| Compound | Case | Theory | Remark | Result |
|---|---|---|---|---|
| amorphous SiO2 surface with OH at an areal density of 4.1 nm⁻² | F atom (bonded to Si; accepting an H bond from O) of intact adsorbed SiF2, θ = 0.69 nm⁻² | PBEsol ΔSCF on r²SCAN+rVV10 geometries | its lab check passed, but had no case like this; one small patch, and a learned potential made the glass; the surface is metastable, as it has a lower form; at best metastable, as a reacted form is lower | F 1s XPS peak position on a binding-energy scale zeroed at the adsorbate-free surface's vacuum level and calibrated with one measured line 691.38 eV |
| aqueous cleavage of the Si-O bond of Si(CH2Cl)(OH)2-OSiH3 (a cluster model of a low-k film or a silane's monolayer) by water | 3 additional explicit water molecules, pure water, associative mechanism | ωB97M-V/C-PCM//B3LYP-D4 | this method missed its lab check | free energy of the pre-reaction complex with respect to the isolated reactants at 25 °C 10.4 kJ mol⁻¹; Gibbs free energy of the first intermediate (adduct) relative to the separated reactants at 25 °C 97.2 kJ mol⁻¹; Gibbs free energy change from the separated reactants to the second intermediate, an adduct, at 25 °C 78.7 kJ mol⁻¹; relative free energy of the product complex (PC) at 25 °C, with the sum of the isolated reactants set to zero 27.3 kJ mol⁻¹ |
| Ir growth on Ir(111) by thermal ALD with alternating pulses of Ir(acac)3 and H2O2 | doses: 10 Pa for 2 s then 100 Pa for 10 s, with 5 s purges, acac: acetylacetonate | a mean-field microkinetic model on r²SCAN+rVV10//rev-vdW-DF2 (worse than guessing on published processes) | this model missed its lab check; the model has no sink for the precursor's carbon, so any that stays limits growth; no sign that the precursor is stable | highest temperature of the ALD window, scanned from 50 to 400 °C 400 °C |
| amorphous-phase InGaZnO4 | O atom (bonded to 2 In and 2 Zn; to 1 In and 2 Zn without the defect; 2.72 Å from the defect) at interstitial H (charge -1; as a hydroxyl; nearest metals Zn at 2.1 Å, Ga at 2.4 Å, In at 2.5 Å, Zn at 2.6 Å and Zn at 2.7 Å) | r2SCAN | such values missed their lab check; a learned potential made the glass; metals trap two of the electrons, and in HSE06 such forms are almost never as stable as charge +1; includes a lasting rearrangement of the glass | ¹⁷O NMR quadrupolar coupling parameter C_Q 2.73 MHz; electric-field-gradient (EFG) asymmetry η 0.50 |